NaAuS2 (Pmmm) | LDA | mean atomic volume 21.1 Å^3/atom
SrCaSb2N2 (Pm) | r2SCAN+D3(BJ)-ATM | mean atomic volume 22.1 Å^3/atom